formula	space group	case	expt.	method	remark	result
BaLa₂O₄	#227	-	-	HSE	-	magnetization M 0.00 μ_B/atom
TlBiTe₂	#166	-	-	r²SCAN	-	enthalpy of formation -0.36 eV/atom
Sc₂Mg₃Tl₃	#47	-	-	r²SCAN	-	modulus of rigidity 31 GPa; elastic modulus (E) 79 GPa
Cd₅OS₄	#119	-	-	a fit to the RPA's screening (on r²SCAN's bands)	-	inverse screening radius 1.23 Å⁻¹
Ag₁₆Al₇SiB₈NS₃₁	#1	spin polarisation off	-	B3LYP	-	enthalpy of formation -0.62 eV/atom
C₄S₂F₁₂	#14	-	-	DD-RSH-CAM	-	computed band gap 9.08 eV
trigonal Y₂O₂S	-	(011̄1) face	-	r²SCAN	-	ionization potential 5.40 eV
CuAl2-type Ta₂Ni	-	-	band gap 0 eV (C16, a metal, no gap)	r²SCAN+rVV10	-	computed band gap 0.00 eV
ThHf₂N₄	#63	-	-	r²SCAN	-	ρ 11.52 g/cm³; energy relative to competing phases -40 meV per atom; cohesive energy 7.30 eV/atom
CsSnTeSe₂	#2	(001) face	-	r²SCAN+rVV10	-	surface energy per unit area 0.17 J/m2
Pb7GeO16	Immm	-	-	r²SCAN	-	mean atomic volume 13.5 A^3/atom
ZrNbO₄F	#17	-	-	r²SCAN	-	depth of the electron polaron state below the conduction band minimum 1.57 eV; energy gain on self-trapping of an excess electron 0.63 eV; small electron polaron binding energy on a metal or metalloid site 0.63 eV
La2Rh4SnSb3	P-4m2	-	-	r²SCAN+rVV10	the magnetic order is undecided	site magnetic moment (max.) 0.37 μ_B; volume magnetization μ_0M 0.04 T; magnitude of the spin polarisation of the Fermi-level density of states 10 %; E(lowest non-FM order) − E(FM) 1 meV per magnetic atom
Zn3TeSe2	Cc	-	-	r²SCAN	-	mean atomic volume 24.6 A^3/atom
Sc2PtSi	Amm2	neutral Pt vacancy, Pt-rich	-	r²SCAN	-	formation energy 3.02 eV
MnNbCl6	P-31c	-	-	r²SCAN+U+rVV10	-	interlayer slip barrier per unit area 1.38 meV Å⁻²